First-principles data

otherwise clean GaAs(110) surface, reaction H* + H* → H2(g) (recombinative desorption) at two bonded surface atoms (In-H and As-H), 1.35 nm² cell by transition-state theory on HSE06-D3(BJ)//r2SCAN+rVV10 (remark: r2SCAN+rVV10 missed its lab check on barriers; a higher saddle may lie on the way) → base-10 logarithm of the barrier-crossing rate constant in s⁻¹ at 400 °C 2.3, base-10 logarithm of the barrier-crossing rate constant in s⁻¹ at 550 °C 4.3, base-10 logarithm of the barrier-crossing rate constant in s⁻¹ at 700 °C 5.7
a-In–Ga–Zn–O with cation ratio In:Ga:Zn = 5:1:6, O atom (bonded to 2 In and 2 Zn; 3.12 Å from the defect) at an O vacancy with one H 2.0 Å away (charge -1; as H on metal; the missing O was bonded to 1 In, 1 Ga and 1 Zn; the metals nearest to the vacant site are Zn at 1.6 Å, Ga at 1.7 Å, In at 2.3 Å, Zn at 3.4 Å and In at 3.4 Å) by r2SCAN meta-GGA (remark: such values missed their lab check; a learned potential made the glass; it may ionize in a larger cell; metals trap two of the electrons, and in HSE06 such forms are almost never as stable as charge +1) → ¹⁷O QCC (C_Q) 3.21 MHz, quadrupolar asymmetry parameter η$_Q$ 0.36
Sn substituting for Ni at the coincidence interface of NiAl(110) with O-terminated α-quartz SiO2(0001), substituting for Ni 1.1 Å from the interface plane, one solute atom per 1.74 nm², matched at 15:8 surface cells, rotated by 30°, SiO2 strained by 2.9% and 0.8% by r2SCAN meta-GGA (remark: not checked against measurements; an idealized interface, with no sites tried inside the SiO2; the partner has distorted) → solute segregation energy, referenced to a substitutional site in bulk NiAl (negative values favour segregation) -2.79 eV
a-In–Ga–Zn–O with cation ratio In:Ga:Zn = 3:2:1, O atom (of a hydroxyl; neighbours In at 2.07 Å (which has 5 O), In at 2.14 Å (6 O); H at 0.976 Å; 0.98 Å from the defect) at interstitial H (charge +1; as a hydroxyl; nearest metals In at 2.6 Å, Ga at 2.6 Å, In at 2.8 Å, In at 3.1 Å and In at 3.1 Å), 1 eV broadening, energy scale calibrated to ZnO's measured peak by r2SCAN with a full core hole (remark: such values missed their lab check; a learned potential made the glass; includes a lasting rearrangement of the glass) → leading-edge position of the O K-edge XAS at σ$_{abs}$ = 0.25 Mb 533.03 eV, spectral centroid E$_c$ of the oxygen K-edge absorption in the range 528 to 548 eV 539.33 eV, O K-edge NEXAFS peak position (1st of 2) 538.5 eV, O K-edge NEXAFS peak energy (2nd peak out of 2) 546.4 eV
[Mn(C$_6$H$_4$O$_2$)(OH)(H$_2$O)$_2$]⁻ anion in water, distorted trigonal bipyramidal, sextet, ligand bound by 2 phenolic O; ligand, in any protonation state: catecholate by ωB97M-V/SMD//B3LYP-D4 with no outer waters → Mn IAO atomic charge 1.40 e, IAO group charge of cat -1.71 e, mean IAO charge of the aqua ligands 0.06 e, q$_{IAO}$(OH ligand) -0.81 e, maximum hydrogen IAO charge 0.428 e, Mn spin population 4.76
amorphous InGaZnO$_4$ slab bearing 6.9 OH per square nanometer of surface, band of the Al-O stretch of O bonded to Al, Ga and In (mixed with the In-O stretch of O bonded to Al, Ga and In; one mode per cell) at the reacting site after the step O-AlMe(OiPr)* + H2O → O-Al(OH)(OiPr)* + CH4 (earlier: AlMe2(OiPr) monomer binds at O-H and loses Me as CH4), 1.2 nm² cell by DFT (PBEsol) (remark: such values missed their lab check in r2SCAN+rVV10; one small patch, and a learned potential made the glass; the product may have lower forms) → band position (harmonic approximation) 726 cm^-1
2H-MoS$_2$, Re dopant on a Mo site neighboring a Se dopant on a S site ($\mathrm{Re_{Mo}}$–$\mathrm{Se_{S}}$), 2H polytype, at the measured lattice, charge -1 by r2SCAN meta-GGA (remark: such values missed their lab check, which had only other elements) → S 2p BE shift vs. defect-free bulk in the initial-state approximation (single atom 3.3 Å from the defect centre, higher-valued of 2 environments at this distance) -0.28 eV, Mo 3d binding energy shift relative to defect-free bulk in the initial-state approximation (single atom 3.3 Å from the defect centre) -0.28 eV, S 2p binding energy shift relative to defect-free bulk in the initial-state approximation (single atom 3.4 Å from the defect centre) -0.22 eV, Mo 3d binding energy shift relative to defect-free bulk in the initial-state approximation (single atom 3.5 Å from the defect centre) -0.60 eV, S 2p binding energy shift relative to defect-free bulk in the initial-state approximation (single atom 3.6 Å from the defect centre) -0.33 eV, Mo 3d binding energy shift relative to defect-free bulk in the initial-state approximation (single atom 3.9 Å from the defect centre) -0.32 eV
aqueous-phase ligand exchange between [SnCl$_2$(H$_2$O)] and Cl⁻ yielding [SnCl$_3$]⁻ + H$_2$O by DLPNO-CCSD(T)/CBS//B3LYP-D4 plus ωB97M-V/SMD solvation with no outer waters (remark: the same calculation in ωB97M-V/SMD missed its lab check; the method's mean absolute error on like measurements is 9.5 log units) → lg K for complex formation at 25 °C 10.0
ZrO$_2$:(Mg,Ta) in the polar Pca2₁ phase, on 3.12% and 6.25% of cation sites respectively, stress-free, one quasi-random Zr29Ta2MgO64 cell, uniform polarization reversal with oxygen crossing the cation planes, through Pbcm by DFT-LDA (remark: the same calculation in r2SCAN+rVV10 missed its lab check; real films switch at far lower fields) → intrinsic E$_c$ from the steepest slope of the path (forward) 14.2 MV/cm, E$_c$ (intrinsic, max. path slope, backward) 14.2 MV/cm
SiO2 on Si3N4, Si atom (bonded to 1 O at 1.61 Å and 3 N at 1.69 to 1.82 Å; bonded to the added O; 2.3 Å into the amorphous Si3N4 from the interface) at interstitial O (charge -2; 2.6 Å into the amorphous Si3N4 from the interface) in a stack by PBEsol ΔSCF on HSE06 geometries (remark: atoms' shifts narrowly missed their lab check; one small model of the interface; the frozen core made Si's shifts 12% too large in test molecules) → ΔBE(Si 2p) vs. the interior mean of defect-free amorphous Si$_3$N$_4$ -0.46 eV, ΔE$_{init}$(Si 2p) relative to the mean binding energy inside defect-free a-Si$_3$N$_4$ -0.65 eV, core-hole relaxation contribution to the Si 2p chemical shift vs. the defect-free a-Si$_3$N$_4$ interior average 0.19 eV
the aqueous cleavage of the B-O bond of B(OH)2-OSi(OH)3 (a cluster model of borosilicate glass) by F⁻, 6 further explicit waters, etchant at 1 mol/L, associative path by ωB97M-V/SMD//B3LYP-D4 (remark: this method missed its lab check; the change with temperature is unreliable) → Gibbs free energy of activation ΔG‡ at 80 °C for the greatest climb from the reactants or any previously reached minimum 58.1 kJ mol⁻¹, log₁₀(k$_{TST}$/s⁻¹) per bond (80 °C, [etchant] = 1 M) 4.3
amorphous indium gallium oxide with an atomic In:Ga ratio of 1:1, O atom (bonded to 1 In and 2 Ga; 2.78 Å from the defect) at interstitial H (charge -1; as H on metal; nearest metals Ga at 1.6 Å, In at 2.0 Å, Ga at 2.7 Å, In at 2.7 Å and Ga at 3.3 Å) by r2SCAN meta-GGA (remark: such values missed their lab check; a learned potential made the glass; usually not the lowest form at this charge) → ¹⁷O QCC (C_Q) 5.07 MHz, quadrupolar asymmetry parameter η$_Q$ 0.10
slab model of the monoclinic HfO$_2$ ($\bar{1}$11) surface (P21/c, free-standing, 6 cation layers), bare, doped with 1 Be for Hf and 1 O vacancy per 44 Å² cell, dopants in the second cation layer by one-shot HSE06 on r2SCAN+rVV10 orbitals and geometries (remark: the same calculation in r2SCAN+rVV10 missed its lab check; includes a move of the O vacancy to the surface) → Be dopant segregation energy referenced to the mid-film position, negative for favorable segregation -0.444 eV per Be
beta-Ga2O3 (C2/m), Mg on Ga's site next to S on O's site, charge +1, on the Ga site with 6 O at 1.94 to 2.07 Å and the O site with 3 Ga at 1.84 to 1.94 Å, atom: S with 1 O at 1.70 Å, 2 Ga at 2.24 to 2.38 Å and 1 Mg at 2.68 Å, part of the defect by PBEsol ΔSCF on r2SCAN geometries (remark: such values missed their lab check, which had only other elements) → S 2p core-level binding energy shift relative to substitutional S on the O site in charge state 0 2.42 eV
TiN/o-Hf$_{0.5}$Zr$_{0.5}$O$_2$/TiN stack in short circuit ((001)-oriented Pca2_1 film, Ti-terminated (111) electrodes), 8 cation planes thick, ordered alloy, rock-salt TiN strained to fit the film, single domain, polarization counted from cubic fluorite, with Ga in place of all the outermost cations and 1/2 O removed for each outermost cation at its top interface, polarized away from the top interface by PBEsol on r2SCAN+rVV10 geometries (remark: not checked against measurements; an interface reacted; the film became distorted at an interface; the reference film became distorted at an interface) → change in the top electron barrier on going from the stoichiometric to the off-stoichiometric interface 1.15 eV
breakdown of CH$_3$C(CH)O already adsorbed on platinum (111) into CH$_3$CO* and CH* by RPBE//rev-vdW-DF2 (remark: not checked against measurements) → Δ$_r$E for separately adsorbed species -0.52 eV
TS of the protolysis ReCl$_5$(g) + N$_2$H$_4$(g) → Re(NH$_2$NH)Cl$_4$(g) + HCl(g), triplet path by ωB97X-D3(BJ) → imaginary frequency ν‡ (absolute value) 1140 cm^-1, Hirshfeld group charge Q of the atoms originating from the first reactant -0.45 e, net spin population on the first reactant fragment 2.02
breakdown of CHC(O)CC(CH)O already adsorbed on iridium (100) into CHC(O)CCO* and CH* by harmonic transition-state theory on optB88-vdW//rev-vdW-DF2 (remark: the same calculation in rev-vdW-DF2 missed its lab check on barriers) → decadic logarithm of the forward rate coefficient in s⁻¹ at 200 °C 5.2, decadic logarithm of the forward rate coefficient in s⁻¹ at 300 °C 6.7, decadic logarithm of the forward rate coefficient in s⁻¹ at 400 °C 7.7, common logarithm of the rate constant of the back reaction in s⁻¹ per site, at 300 °C and unit coverages 4.8
complexation reaction [Ge(H$_2$O)$_4$]²⁺ + F⁻ → [GeF(H$_2$O)$_2$]⁺ + 2 H$_2$O in water by r2SCAN-D4/SMD//B3LYP-D4 with 12 explicit outer waters (remark: the same calculation in ωB97M-V/SMD missed its lab check; the method's mean absolute error on like measurements is 2.9 log units) → lg K for complex formation at 25 °C 8.7
rhombohedral BaTiO3 (R3m), Ir on Ti's site by HSE06 hybrid DFT → lowest stable charge state q -1 e
hydroxylated α-Al$_2$O$_3$(0001), with 15.3 bridging OH per nm², reaction O-H* + Ti(OMe)4 → O-Ti(OMe)3* + MeOH (first ligand exchange), 1.37 nm² cell by r2SCAN+rVV10 → length of the newly formed Ti–O bond in the product 1.91 angstrom
attack of aqueous HF$_2$⁻, accompanied by NH$_4$⁺, that breaks the Ge–Ge bond of the Ge cluster model GeH(GeH$_3$)$_2$-GeH$_3$, 3 further explicit waters, etchant at 1 mol/L, its parts already together, direct path with no adduct by ωB97M-V/SMD//B3LYP-D4 (remark: this method missed its lab check; no saddle was found, so a constrained structure stands in for it) → electronic energy of the first transition state relative to the separated reactants (Ge-F forms and Ge-Ge breaks) 111.3 kJ/mol
an α-In2Se3-type monolayer of AlGaS2Se (S-Al-Se-Ga-S from the bottom), the polar form is the one with its fourfold metal below, in a form that is polar, but stacked as AbBaC, on its own relaxed lattice by DFT-LDA (remark: not checked against measurements) → energy relative to the polar phase -14.90 meV per 5-atom cell
the reaction SiI3N(C(CH3)(NCH(CH3)2))(CH(CH3)2)* → iPr-amd* + SiI3* on Ni/Si-terminated NiSi(010) (axes b < a < c), iPr-amd: N,N'-diisopropylacetamidinate by rev-vdW-DF2 (remark: this method missed its lab check; the surface itself rearranges; a lower path, on which other bonds change too, may exist; only an estimate, as no saddle converged; further bonds break past the saddle) → apparent activation barrier, referenced to the gas-phase reactant -0.34 eV